We ran DFT-PBEsol on CsCd<sub>4</sub>P<sub>3</sub> in No. 166 and found that its elastic constant C<sub>44</sub> is 20.90 GPa, its ν<sub>VRH</sub> is 0.280, its longitudinal wave velocity of the polycrystalline aggregate is 3.695 km/s, its transverse wave speed c<sub>T</sub> in a polycrystalline solid is 2.043 km/s and its θ<sub>D</sub> from elastic constants is 230.9 K.

We ran DFT (r2SCAN) on LiAgCl<sub>2</sub> in No. 31 and found that its orientationally averaged effective hole mass (harmonic average) is 2.130 m0, its modulus of rigidity (Hill average) is 4.63 GPa, its isotropic Young's modulus in the Voigt–Reuss–Hill (VRH) scheme is 13.13 GPa, its ν<sub>VRH</sub> is 0.417 and its longitudinal wave velocity of the polycrystalline aggregate is 3.126 km/s.